Calculated properties

Compound & Symmetry & Case & Functional & Length of the most stretched Zn–O bond at 12.5% tensile strain [Å] & Length of the most stretched Zn–O bond at 15% tensile strain [Å] & Length of the most stretched Zn–O bond at 17.5% tensile strain [Å] & Length of the most stretched Zn–O bond at 18.2% tensile strain [Å] & Length of the most stretched Zn–O bond at 20% tensile strain [Å] \\
\hline
zinc(II) oxide & P6$_{3}$mc & wurtzite phase, tensile loading along [2-1-10] at a fixed pressure of −2 GPa, remaining stresses relaxed, stress and strain measured from the hydrostatically loaded crystal & r2SCAN & 2.030 & 2.044 & 2.056 & 2.060 & 2.060 \\